{"formula": "P21/c monoclinic Hf0.5Zr0.5O2 with 6.25% Y and 6.25% Sc cation-site substitution and 3.12% compensating O-site vacancies", "case": "zero stress, one Hf14Zr14Y2Sc2O62 special quasirandom structure (SQS)", "xc": "r2SCAN+rVV10", "remark": "not checked against measurements", "direction-averaged optical permittivity": 4.58}
{"formula": "the aqueous cleavage of the Si-O bond of Si(OSi(OH)3)F2-OSi(OH)3 (a cluster model of SiO2) by F⁻", "case": "3 further explicit waters, etchant at 1 mol/L, associative path", "xc": "ωB97M-V/SMD//B3LYP-D4", "remark": "this method missed its lab check", "activation free energy at 25 °C (largest rise from the reactants or any earlier minimum) [kJ/mol]": 48.1, "decadic logarithm of the Eyring–Polanyi rate per bond in s⁻¹ at 25 °C with etchant at 1 mol dm⁻³": 4.4, "log_10 of the per-bond second-order Eyring rate constant (M⁻¹ s⁻¹) at 25 °C in the dilute limit": 7.0}